Calculated properties

At the rev-vdW-DF2 on r2SCAN+rVV10 geometries level, the reaction La-O + CH3OH → La-OCH3 + H-O of one molecule with one La-O bond in amorphous La2Si2O7 (at one 2.74 Å bond picked as typical, with the attacked La bonded to 7 O, and the leaving O to 4 La at angles of 94°, 105° and 133° to the bond) (remark: the same calculation in r2SCAN+rVV10 missed its lab check on reaction energies; a learned potential made the glass; other bonds change too; the search is unsure in glasses with a metal) shows a ΔEr with respect to the isolated gas molecule and the empty glass host (exothermic if < 0) of 0.89 eV.
At the harmonic transition-state theory on optB88-vdW//rev-vdW-DF2 level, the reaction Rh(acac)3* + H* → Rh(acac)2* + Hacac* on Rh(211) precovered with 10.1 H per nm² (1.78 nm² cell, Hacac: acetylacetone (enol), acac: acetylacetonate) (remark: the same calculation in rev-vdW-DF2 missed its lab check on clean surfaces' barriers; the barrier may be too low, as DFT didn't follow the whole path; a lower path may have been missed; only an estimate, as no saddle converged; may be too fast, as any rise to the separated fragments isn't counted) shows a log10 of the forward rate constant in s⁻¹ at 200 °C, per site at unit coverages of -7.9, a log10 of the forward rate constant in s⁻¹ at 300 °C, per site at unit coverages of -4.2 and a log10 of the forward rate constant in s⁻¹ at 400 °C, per site at unit coverages of -1.6.
According to r²SCAN, F on N's site next to In on Ga's site in wurtzite GaN (space group P63mc) (in its lowest form at each charge) (remark: not checked against measurements) has a lowest principal value of the force dipole tensor at defect charge q = 0 (positive when it dilates the crystal) of 7.2 eV, a middle principal value of the elastic dipole tensor Pij at q = 0 (positive = expands the crystal) of 15.5 eV and a largest principal value of the elastic dipole tensor in charge state 0 (positive for lattice expansion) of 18.1 eV.
At the HSE level, interstitial O near the a-HfO2/a-In3GaZn2O8 interface (a-HfO2, 5.1 Å from interface 1, bonding 2 Hf + 1 O (charge 0) / 3 Hf (charge -2), EF = Ev of a-In3GaZn2O8, vs. the O2 molecule) (remark: one site in one model; not checked against measurements) shows a formation energy (q = 0) of 0.75 eV and a formation energy (q = -2) of 3.04 eV.
According to r2SCAN+rVV10, one Cd atom on free-standing monolayer 1H-MoTe2 with O in place of one Te of the upper face (where it lands from below) (remark: this method missed its lab check) has an out-of-plane position relative to the sheet center plane of -4.80 angstrom.
At the PBEsol at r2SCAN's lattice level, a Hf–Al defect pair (Hf_La–Al_La) in A-lanthanum sesquioxide (+1 charge state, slightly distorted from Cs to C1 symmetry) shows a ⟨d(Al–O)⟩ over 4 O neighbors of the defect Al of 1.817 angstrom.
At the r2SCAN+rVV10 level, a free-standing (111) film of 5 cation layers cut from cubic (fluorite, Fm-3m) CeO2 (with 2 × (O added as a peroxide) on each face per 51 Å² cell) (remark: not checked against measurements) shows a mean bond length of peroxide-type O with 3 cation bonds at the surface of 2.43 angstrom and a mean Bader charge, peroxide O with CN = 3 (cations), surface of -0.70 e.
According to r2SCAN+rVV10//rev-vdW-DF2, the reaction CH3NH2* → CH3NH* + H* on Al-terminated Ni2Al3(10-11) (remark: not checked against measurements) has a ΔE of reaction with adsorbates at infinite separation of -0.89 eV.
According to r²SCAN, an O atom (bonded to 3 In and 1 Ga; 3.68 Å from the defect) at interstitial H (charge +1; as a hydroxyl; nearest metals In at 2.5 Å, In at 2.7 Å, In at 2.9 Å, In at 3.0 Å and In at 3.1 Å) in indium gallium oxide (amorphous, 3 In per 1 Ga) (remark: not checked against measurements; a learned potential made the glass; without the cell's charged background, about 0.2 eV higher per unit of positive charge; with the core hole its sign may differ) has an initial-state O 1s binding energy relative to the average for oxygen in the defect-free film of 0.47 eV and an initial-state O 1s core-level binding energy shift relative to the same atom in the defect-free structure of 0.11 eV.
According to PW6B95-D3(BJ)//ωB97X-D3(BJ), the product complex of the gas-phase abstraction Ru(acac)2(CO)2 + OH → Ru(CH3C(O)CHC(CH2)O)(acac)(CO)2 + H2O (doublet; acac: acetylacetonate) (remark: not checked against measurements) has an enthalpy change from the free reactants at 298 K of -126.8 kJ mol⁻¹.
At the ωB97X-D3(BJ) level, the gas-phase ligand exchange WH(O)2Cl + AlH3 → WH2(O)2 + AlH2Cl shows a W–Cl bond distance (reacting bond, first reactant) of 2.26 angstrom, a Mayer's bond order for the reacting tungsten-chlorine bond in the first-listed reactant of 1.08, a Hirshfeld atomic charge on tungsten in reactant 1 of 0.77 e, a r(Al-H) for the reacting bond of reactant 2 of 1.59 angstrom, a Mayer bond order of the reacting Al-H bond in the second reactant of 0.95 and a q(Al) (Hirshfeld, second reactant) of 0.49 e.
According to RPBE on r2SCAN geometries, K incorporated on the Ta sublattice (K_Ta) in hexagonal tantalum(III) nitride (space group P-62m) (most favorable crystallographically distinct site, rich conditions limited only by the pure elements or spontaneous vacancies, no other intermetallics or compounds included) (remark: not checked against measurements; may not be converged with the cell's size) has a K impurity formation energy in the Ta-rich limit, referenced to bulk K of 5.18 eV and a K impurity formation energy in the N-rich limit, referenced to bulk K of 3.21 eV.
According to LAK on r2SCAN geometries, a Zn atom (with a share of the trapped electrons; neighbours O at 1.91, 2.16 and 2.23 Å; nearest metal Ga at 2.35 Å; 2.37 Å from the defect) at interstitial H (charge -1; as a hydroxyl; nearest metals Ga at 2.2 Å, Zn at 2.4 Å, Zn at 2.5 Å, Ga at 2.5 Å and Zn at 2.6 Å) in amorphous In-Ga-Zn oxide (In:Ga:Zn = 1:2:1) (remark: such values missed their lab check; a learned potential made the glass; metals trap two of the electrons, and in HSE06 such forms are almost never as stable as charge +1; includes a lasting rearrangement of the glass) has a ⁶⁷Zn quadrupole coupling constant (C_Q) of -36.0 MHz and an electric field gradient asymmetry parameter of 0.37.
According to ωB97X-D3(BJ), the gas-phase abstraction W((CH3)3CN)2(N(CH3)2)2 + CH3 → W(CH3C(CH2)(CH3)N)((CH3)3CN)(N(CH3)2)2 + CH4 has a W Hirshfeld charge (first product) of 0.65 e, a d(C–H) of the new bond in the second product of 1.10 angstrom, a Mayer's bond order for the new carbon-hydrogen bond in the second-listed product of 1.00 and a q(C) (Hirshfeld, second product) of -0.17 e.
At the r2SCAN-D4//ωB97X-D3(BJ) level, the gas-phase oxidative addition Rh(EtCp) + H2O → RhH(EtCp)(OH) (remark: the same calculation in ωB97M-V missed its lab check on activation energies) shows an enthalpy of activation at 298 K (singlet pathway, from separated reactants) of -18.7 kJ mol⁻¹.
According to HSE06 on r2SCAN geometries, a Ga atom (bonded to 5 O; to 6 O without the defect; 2.09 Å from the defect) at an O vacancy (charge +2; the missing O was bonded to 4 Ga; nearest metals Ga at 2.0 Å, Ga at 2.1 Å, Ga at 2.5 Å, Ga at 2.7 Å and Ga at 3.1 Å) in non-crystalline Ga2O3 (remark: such values missed their lab check; a learned potential made the glass) has a ⁷¹Ga quadrupolar coupling constant C_Q of -19.7 MHz.
At the HSE06 on r2SCAN geometries level, a Zn atom (neighbours O at 1.94 and 1.99 Å; H at 1.59 and 1.74 Å; nearest metal Zn at 2.83 Å; 1.59 Å from the defect) at an O vacancy holding two H (charge 0; as two H on metals; the missing O was bonded to 4 Zn; nearest metals Zn at 1.7 Å, Zn at 2.0 Å, Zn at 2.5 Å, Zn at 3.1 Å and Zn at 3.4 Å) in indium zinc oxide (amorphous, 1 In per 3 Zn) (remark: such values missed their lab check; a learned potential made the glass; includes a lasting rearrangement of the glass) shows a ⁶⁷Zn quadrupole coupling constant (C_Q) of 15.1 MHz and an electric field gradient asymmetry parameter of 0.72.
At the HSE06 on r2SCAN geometries level, a Ga atom (bonded to 5 O; 2.83 Å from the defect) at an O vacancy (charge 0; the missing O was bonded to 1 In and 2 Ga; nearest metals Ga at 1.2 Å, In at 2.2 Å, Ga at 2.6 Å, Ga at 2.8 Å and Ga at 3.5 Å) in indium gallium oxide (amorphous, 1 In per 2 Ga) (remark: such values missed their lab check; a learned potential made the glass; the sign means little, as η is near 1) shows a ⁷¹Ga quadrupolar coupling constant C_Q of -12.7 MHz.
According to r²SCAN, an O atom (neighbours In at 2.11 Å (which has 5 O), In at 2.11 Å (4 O), In at 2.13 Å (6 O), Zn at 2.23 Å (3 O); 2.64 Å from the defect) at an O vacancy with one H 2.9 Å away (charge 0; as H on metal; the missing O was bonded to 3 In and 1 Zn; the metals nearest to the vacant site are In at 2.1 Å, In at 2.2 Å, Zn at 2.3 Å, In at 2.3 Å and In at 3.6 Å) in amorphous In-Ga-Zn-O (In:Ga:Zn = 4:1:1) (remark: a learned potential made the glass; it may ionize in a larger cell; this form is never the stable one in HSE06) has a local s spin magnetization inside the PAW sphere of 0.009 electrons and a np↑ − np↓ within the atomic PAW sphere of 0.036 electrons.
According to HSE06-D3(BJ) on r2SCAN+rVV10 geometries, SnSSe on ZrSe2 with the Se plane at the interface (Se-Sn-S upward), AbC BcA stacking (stacking written from the bottom layer up, anion sites capitalized, lattice mismatch fully accommodated by strain) (remark: not checked against measurements) has a potential step (top vacuum minus bottom vacuum) of -371.7 mV.
At the binary-encounter-Bethe (BEB) theory on G0W0 levels//ωB97X-D3(BJ) level, gaseous ZrHCl2 (name: dichlorohydridozirconium) (remark: not checked against measurements) shows a maximum total electron ionization cross section σ_max of 12.2 Å² and a peak position of the electron-impact ionization cross section of 66 eV.
According to r2SCAN+rVV10, rutile TiO2 with 2 Y_Ti and 1 V_O per 8-f.u. cell (most stable structure found, monoclinic Cm, (110) film epitaxially constrained to RuO2) (remark: not checked against measurements; the rutile cell may be better seen as another phase, as it has trigonal-prismatic sites; the rutile cell is partly reconstructed; for one orientation of the dopants) has a strain energy relative to the unstrained cell of 81.7 meV per formula unit and a ⟨σ∥⟩ (tension positive) of -3.8 GPa.
According to HSE, Sn on Si's site next to Te on Si's site in diamond cubic Si (space group Fd-3m) (net spin 0 μB at charge +2 and 1 μB at charge +1) (remark: such values missed their lab check) has a photoluminescence linewidth at 0 K for recombination of a conduction-band electron with the defect in charge state +2 of 0.05 eV and a spectral width of the emission at T = 0 K (h⁺ capture, initial q = +1) of 0.07 eV.
At the r2SCAN + T-matrix level, Ca on Hf's site in monoclinic HfO2 (space group P21/c) (charge -2) (remark: not checked against measurements; the defect's scattering is probably a little low; a charged defect's resonance can depend on the cell's size; the host's anharmonic force constants fit less well than usual) shows a lowest phonon scattering resonance frequency (sharp or broad) from phase-shift analysis of 4.5 THz.
At the HSE06-D3(BJ)//r2SCAN+rVV10 level, the reaction OH* + AcOH → OAc* + H2O (surface group's replacement) on amorphous InGaZnO4 with 6.9 OH per nm² (1.16 nm² cell) (remark: one patch of a glass that a learned potential made) shows a theoretical band gap of the thin slab before the reaction step (surface states included) of 3.01 eV, an energy of the slab's highest occupied state with respect to vacuum prior to reaction of -6.69 eV, a slab ε_LUMO referenced to the vacuum level (before reaction) of -3.68 eV, a theoretical thin-slab Eg at the TS including surface states of 3.01 eV, a theoretical thin-slab Eg including surface states after reaction and desorption of any gaseous byproduct of 2.96 eV and a highest occupied level of the slab relative to the vacuum level after the reaction and removal of any gaseous product of -6.44 eV.
According to LC-ωPBE-D3(BJ)/SMD//B3LYP-D4, the aqueous cleavage of the In-O bond of In(OH)F(H2O)-OIn(OH)2(H2O) (a cluster model of In2O3) by HF2⁻ (3 further explicit waters, etchant at 1 mol/L, an alternative to the lowest path found, a path on which the metal first binds the new group) (remark: this method missed its lab check; the metal has fewer neighbors than in many solids, so may react far more easily than its film; the metal may hold too few waters; ωB97M-V's barriers on metals are below measured ones; forms with a further bridge, which can be much lower, were left out) has a Gibbs free energy barrier at 25 °C (largest rise from the reactants or any preceding minimum) of 44.8 kJ mol⁻¹.
At the PBEsol ΔSCF on HSE06 geometries level, an O atom (bonded to 3 Hf at 1.98 to 2.20 Å; 2.8 Å from the defect's centre; 4.6 Å into the amorphous HfO2 from the SiO2/HfO2 interface nearest the channel's upper face) at an O vacancy (charge 0; 3.5 Å into the amorphous HfO2 from the SiO2/HfO2 interface nearest the channel's upper face) in a stack of HfO2/SiO2 bilayer on (001) silicon (remark: atoms' shifts narrowly missed their lab check; one small model of the interface; without the defect, a final state kept from drawing electrons into an empty level; a final state kept from drawing electrons into an empty level) shows an O 1s BE shift vs. the same atom without the defect of -0.07 eV, an O 1s ΔBE, initial-state part (with defect minus without, same atom) of 0.05 eV and a core-hole screening contribution to the O 1s shift with respect to the same atom in the absence of the defect of -0.12 eV.
According to rev-vdW-DF2//r2SCAN+rVV10, GaMe3 adsorbed on bare rutile GeO2(110) (coverage 0.93 per nm², reacted: split into GaC2H6 (on O) and CH3 (on Ge), 1 Ga-C bond opened) (remark: not checked against measurements; depends on the slab's thickness; other products may be lower) has a reactive chemisorption energy, gas-phase reference (negative = exothermic) of -2.54 eV.
According to RPBE//rev-vdW-DF2, the reaction HfCp(NH)Cl2* → HfCpCl2* + NH* on Hf/N-terminated HfN(100) (remark: this method puts whole depositions too far uphill) has a ΔE of reaction with adsorbates at infinite separation of 1.07 eV.
According to r²SCAN, an O atom (of a hydroxyl; neighbours Ga at 1.83 Å (which has 4 O), Zn at 1.98 Å (4 O); H at 1.002 Å; 1.0 Å from the defect) at an O vacancy holding two H (charge +2; as one H on metal and a hydroxyl; the missing O was bonded to 2 Ga and 1 Zn; nearest metals Ga at 1.9 Å, Ga at 1.9 Å, Ga at 2.9 Å, Zn at 3.0 Å and Zn at 3.3 Å) in gallium zinc oxide (amorphous, 1 Ga per 2 Zn) (remark: such values missed their lab check; a learned potential made the glass) has a ¹⁷O quadrupolar coupling constant C_Q of 5.60 MHz and an electric field gradient asymmetry parameter of 0.58.
At the HISS level, F_i in a-In-Ga-Zn-O (In:Ga:Zn = 3:1:2) (averaged over sites) (remark: a learned potential made the glass; not checked against measurements; a lower hop is often missed; one hop doesn't show how mobile it is) shows a smallest single-hop migration energy barrier for F at charge -1 of 1.07 eV.
At the r²SCAN level, a Ga atom (bonded to 4 O; 3.91 Å from the defect) at an O vacancy holding one H (charge +1; as H on metal; the missing O was bonded to 1 In and 2 Ga; nearest metals Ga at 1.7 Å, Ga at 1.8 Å, In at 2.6 Å, Ga at 3.3 Å and In at 3.7 Å) in indium gallium oxide (amorphous, 1 In per 5 Ga) (remark: not checked against measurements; a learned potential made the glass; without the cell's charged background, about 0.2 eV higher per unit of positive charge; with the core hole its sign may differ) shows an initial-state Ga 1s binding energy relative to the average for gallium in the defect-free film of 0.40 eV and an initial-state Ga 1s core-level binding energy shift relative to the same atom in the defect-free structure of 0.23 eV.